Computed values

Q: What does r2SCAN on r2SCAN+rVV10 geometries give for a surface Hf atom (bonded to 6 O, and to O of the adsorbate; 1.1 Å below the adsorbate-free surface's top heavy atom) beside the adsorbed product of the step MoO2Cl2 → MoO2Cl* + Cl* on bare (-111) surface of monoclinic HfO2 (surface concentration Γ = 0.76 nm⁻²) (remark: the product may have lower forms)?
A: The Bader charge of Hf (ground state) is 2.64 e and the Bader charge of Hf (with the core hole, counting its charge) is 2.79 e.

Q: What does LAK on r2SCAN geometries give for Ge (Fd-3m) doped with 1.56 at.% substitutional Sn (6.8×10²⁰ cm⁻³) (neutral dopants arranged periodically, fixed undoped r2SCAN cell, without spin-orbit interaction, Ec evaluated at L) (remark: the same calculation in HSE06 missed its lab check)?
A: The calculated change in the band gap on doping (between the host-like band edges) is -0.005 eV.

Q: What does B2GP-PLYP-D3(BJ)//ωB97X-D3(BJ) give for the reaction SbCl3(NH3)(g) → SbCl3(g) + NH3(g) (remark: not checked against measurements)?
A: The bond dissociation energy at 0 K is 0.41 eV.

Task: estimate the r2SCAN-D4//ωB97X-D3(BJ) result for the gas-phase dissociative ionization e⁻ + AlCl(OtBu) → Al(OtBu) + Cl⁺ + 2 e⁻ (remark: not checked against measurements).
Answer: thermochemical threshold energy at 0 K 16.32 eV